DFT results

copper platinum aluminum telluride Cu3PtAl4Te8 [#81] / r²SCAN+rVV10 / magnetic moment 0.0 μB/atom
Al7Ge6Si3Te8 [#160] / optB86b-vdW / magnetic moment 0.0 μB/atom